Computed values

HSE06 gives orthorhombic Al₃PtY₄ (Pmm2, orthorhombic) (-4.5% (010) biaxial strain) a calculated bandgap of 0.00 eV.
TASK gives Mg2Co2Sn (P4/mbm) a calculated bandgap of 0.00 eV.
r2SCAN+rVV10 predicts that ZnCoS2 (P-4m2) has a calculated bandgap of 1.18 eV.
HSE06 predicts that cubic manganese(II) hexafluorotitanate (MnTiF₆) (Fm-3m, cubic) (-1.5% (111) biaxial strain) has a calculated bandgap of 3.54 eV.
HSE06 predicts that monoclinic CrPdSe₄ (P2/m, monoclinic) (treated as non-magnetic) has a calculated bandgap of 0.00 eV.
PBEsol+DMFT predicts that rhombohedral NiRu₆Fe₂Sc₃ (R-3m, rhombohedral) has a calculated bandgap of 0.00 eV.
PBEsol+DMFT gives Co2Cu5Al (R-3m) (+1.5% uniaxial strain along [0001], other dimensions held) a calculated bandgap of 0.00 eV.
N12-SX gives GaAlPSb (Pmc21) a calculated bandgap of 1.00 eV.
HSE06 predicts that monoclinic niobium diphosphide (NbP₂) (C2/m, monoclinic) (+1% (001) biaxial strain) (remark: doubtful: the cell isn't fully relaxed) has a calculated bandgap of 0.00 eV.
HSE06+D3 predicts that orthorhombic C₁₄H₈N₂Se₃ (Pca2₁, orthorhombic) (8 GPa) has a calculated bandgap of 1.69 eV.
mBJ predicts that cubic Al₆Ba₄O₁₂Te (I-43m, cubic) has a calculated bandgap of 4.81 eV.
PBEsol predicts that Co2V2Se3S3 (Pm) has a calculated bandgap of 0.00 eV.
HSE06 predicts that monoclinic TiCs₂F₂Br₄ (C2/m, monoclinic) has a calculated bandgap of 2.71 eV.
LDA gives tetragonal Al₅Co₄Ir (P4/mmm, tetragonal) a calculated bandgap of 0.00 eV.
rev-vdW-DF2 predicts that trigonal GaIn₂Se₂S (P3m1, trigonal) (1.5 GPa) has a calculated bandgap of 0.33 eV.
HSE06 gives rhombohedral Al₃In₄NAs₆ (R3m, rhombohedral) (+3% (0001) biaxial strain) a calculated bandgap of 0.00 eV.